1. c-Si, vacancy complexed with a vacancy, charge -1, spin 1/2, about Cs symmetry, nucleus: Si with 3 Si at 2.34 to 2.35 Å, 5.89 Å from the atom with the most spin: DD-PBE0 on HSE06 geometries (remark: the ground state is unsure; may not be the lowest state of this charge; may be spin-contaminated; not the lowest state that a search found) net spin on the atom (in its Voronoi cell) -0.339 electrons